DFT results

[DFT (PBEsol)] LiMgPdPb (space group F-43m): elastic constant C44 = 51.15 GPa, Poisson's ratio (Hill average) = 0.315, longitudinal speed of sound in a polycrystal = 3.667 km/s, transverse speed of sound in a polycrystal = 1.907 km/s, elastic Debye temperature = 243.7 K
[hybrid DFT (HSE06)] Ti2RuNi2Si5 (space group I4mm), I4mm configuration, 69% heteroatomic pairs: computed band gap = 0.00 eV
[DFT (PBEsol)] Ca3ZrTi2O9 (space group P-3m1): hole mass (harmonic mean over directions) = 1.300 m_e
[DFT (PBEsol)] barium hafnium sulfide (BaHfS3) (space group R-3): electron effective mass = 0.79 m_e
[PBE0] Au2InGaS4 (space group I-42m): computed band gap = 1.11 eV
[PET-MAD-S 1.6 (machine-learned potential)] MgSn3C4N8 (space group R-3m): formation energy = -0.03 eV/atom
[DFT (r2SCAN)] MgCd3Zn2Se6 (space group Cm), -1% (001) biaxial strain: lattice constant a = 15.45 Å, lattice constant b = 4.153 Å, lattice constant c = 10.13 Å, density = 5.122 g/cm³, mean distance to the nearest neighbour = 2.519 Å, shortest distance from Mg to its first shell of neighbours = 2.541 Å
[mTASK] PbGe2Br6 (space group C2/m): median energy of the optical transitions = 6.498 eV